Computed values

Task: estimate the DFT (PBEsol) result for NaLaTi2O6 (sodium lanthanum titanate) in P4/mmm, no. 123 (remark: doubtful).
Answer: hole effective mass (harmonic mean over directions) 1.219 m0

Q: What does GAM give for ordered BeZnS0.5Te1.5 in R3m, no. 160?
A: The hole effective mass (harmonic mean over directions) is 0.319 m0, the Hill-averaged shear modulus GH is 30.28 GPa, the Young's modulus (Voigt–Reuss–Hill average) is 74.63 GPa, the C11 is 88.56 GPa and the C12 is 25.61 GPa.

Task: estimate the TASK result for WTe2 (tungsten(IV) telluride) in P-6m2, no. 187 (remark: doubtful).
Answer: hole effective mass (harmonic mean over directions) 0.558 m0

Q: What does DFT (LDA) give for As4S2TeSeCl4 in Cm, no. 8?
A: The hole effective mass (harmonic mean over directions) is 1.425 m0.

Task: estimate the DFT (PBEsol) result for the rubidium lithium zirconium sulfide Rb2Li2ZrS4 in C2, no. 5 (remark: doubtful).
Answer: hole effective mass (harmonic mean over directions) 1.700 m0

Task: estimate the DFT (PBEsol) result for Zn3SeTe2 in C222 (+0.75% biaxial strain in the (001) plane) (remark: doubtful: the gap is so narrow that the bands may be inverted).
Answer: hole effective mass (harmonic mean over directions) 0.220 m0

Task: estimate the rev-vdW-DF2 result for skippenite (Bi2Se2Te) in R-3m (+4.5% biaxial strain in the (11-20) plane) (remark: doubtful).
Answer: hole effective mass (harmonic mean over directions) 0.304 m0

Task: estimate the DFT (PBEsol) result for the strontium zinc bismuth hydride SrZnBiH in P3m1, no. 156.
Answer: hole effective mass (harmonic mean over directions) 0.073 m0

Q: What does DFT (PBEsol) give for Cu2CdHfSe2Te2 in Fmm2, no. 42 (remark: doubtful)?
A: The hole effective mass (harmonic mean over directions) is 0.527 m0.

Q: What does rVV10 give for C10H4Cl2N4Se4 in P21/c, no. 14?
A: The hole effective mass (harmonic mean over directions) is 1.643 m0, the Hill-averaged shear modulus GH is 6.78 GPa, the Young's modulus (Voigt–Reuss–Hill average) is 17.81 GPa and the VRH Poisson's ratio is 0.314.

Q: What does DFT (PBEsol) give for Li2AlBSe4 in I-4, no. 82?
A: The hole effective mass (harmonic mean over directions) is 0.437 m0, the Hill-averaged shear modulus GH is 20.68 GPa, the Young's modulus (Voigt–Reuss–Hill average) is 54.13 GPa, the C11 is 74.05 GPa and the C12 is 25.98 GPa.

Q: What does HSE06+D3(BJ) give for C2H6Zn in P21/c, no. 14 (at the lattice parameters of C2H6Hg) (remark: doubtful)?
A: The hole effective mass (harmonic mean over directions) is 3.288 m0.

Q: What does hybrid DFT (HSE06) give for Mg2InSbO6 in R3, no. 146 (remark: doubtful)?
A: The hole effective mass (harmonic mean over directions) is 2.963 m0.

Q: What does rVV10 give for C4H4I2HgN2 in C2/c (remark: doubtful)?
A: The hole effective mass (harmonic mean over directions) is 0.728 m0.

Q: What does DFT (PBEsol) give for Cs3Cu2I in P4/mmm (on the lattice of Cs3Au2I)?
A: The hole effective mass (harmonic mean over directions) is 0.190 m0, the C11 is 17.62 GPa, the C12 is 3.86 GPa, the C13 is 21.68 GPa and the C33 is -50.86 GPa.

Q: What does TASK give for GaSiGe2C3N in Pm, no. 6?
A: The hole effective mass (harmonic mean over directions) is 0.536 m0.

Q: What does r2SCAN+D3(BJ) give for C7H3ClN2O2 in P-1, no. 2 (remark: doubtful)?
A: The hole effective mass (harmonic mean over directions) is 3.506 m0.

Q: What does DFT (r2SCAN) give for C2H7N3O2 in P-1 (-1.2% biaxial strain in the (010) plane)?
A: The hole effective mass (harmonic mean over directions) is 3.481 m0.

Task: estimate the OFR2 result for CuIn5S4Se4 in P-42m, no. 111 (remark: doubtful).
Answer: hole effective mass (harmonic mean over directions) 0.443 m0

Task: estimate the DFT (PBEsol) result for the cadmium strontium oxide CdSr2O3 in C2/m, no. 12 (remark: doubtful).
Answer: hole effective mass (harmonic mean over directions) 1.192 m0

Q: What does r2SCAN+rVV10 give for BP in P63/mmc (+0.75% biaxial strain in the (0001) plane)?
A: The hole effective mass (harmonic mean over directions) is 0.366 m0, the strain-induced change in total energy is 2.880 meV/atom and the mean in-plane stress (negative in compression) is 3.556 GPa.

Task: estimate the DFT (r2SCAN) result for ScAsS4 in I-4, no. 82.
Answer: hole effective mass (harmonic mean over directions) 1.756 m0

Task: estimate the r2SCAN+D3(BJ) result for C8H9NSe in P-1, no. 2 ((001)-plane biaxial strain: +1.5%, cell clamped out of plane) (remark: doubtful).
Answer: hole effective mass (harmonic mean over directions) 3.416 m0

Q: What does rVV10 give for C5FeO5 in C2/c, no. 15 (at 0.5 GPa) (remark: doubtful)?
A: The hole effective mass (harmonic mean over directions) is 5.545 m0.

Q: What does rev-vdW-DF2 give for the zirconium tin platinum sulfide ZrSnPtS6 in P3m1, no. 156 ((0001)-plane biaxial strain: -0.5%)?
A: The hole effective mass (harmonic mean over directions) is 1.192 m0, the strain-induced change in total energy is 0.647 meV/atom and the mean in-plane stress (negative in compression) is -0.868 GPa.

Task: estimate the BEEF-vdW result for the sodium lead iodide Na2PbI4 in Imma, no. 74.
Answer: hole effective mass (harmonic mean over directions) 1.843 m0

Task: estimate the DFT (PBEsol) result for WZ aluminium arsenide (-2% [0001] uniaxial strain).
Answer: hole effective mass (harmonic mean over directions) 0.269 m0, strain-induced change in total energy 3.873 meV/atom and uniaxial stress (tension positive) -2.662 GPa

Task: estimate the r2SCAN+rVV10 result for ordered W0.75Mo0.25Se1.5Te0.5 in Pmm2, no. 25 ([010], [001] shear strain component = +6.75%).
Answer: hole effective mass (harmonic mean over directions) 0.996 m0

Q: What does TASK give for AgCd2SbSe4 in Cm, no. 8 (remark: doubtful)?
A: The hole effective mass (harmonic mean over directions) is 1.021 m0.

Q: What does DFT (r2SCAN) give for AuS2Cl in C2221, no. 20 (-1% [100] uniaxial strain)?
A: The hole effective mass (harmonic mean over directions) is 1.510 m0.

Task: estimate the DFT (LDA) result for ordered In0.5Al0.5N in Pca21, no. 29 (at the lattice parameters of GaAlN2).
Answer: hole effective mass (harmonic mean over directions) 0.688 m0

Q: What does optPBE-vdW give for C2Br6Zn in P21/c, no. 14 (at 2 GPa)?
A: The hole effective mass (harmonic mean over directions) is 1.074 m0.